Calculated properties

According to LAK on r²SCAN geometries, a Zn atom (bonded to 4 O; 3.76 Å from the defect) at interstitial H (charge +1; as a hydroxyl; nearest metals Zn at 2.4 Å, Zn at 2.5 Å, In at 2.7 Å, Ga at 2.7 Å and Zn at 2.8 Å) in amorphous InGaZnO4 generated with a cooling rate of 3 K/ps (remark: such values missed their lab check; a learned potential made the glass; includes a lasting rearrangement of the glass) has a ⁶⁷Zn C_Q of -9.9 MHz.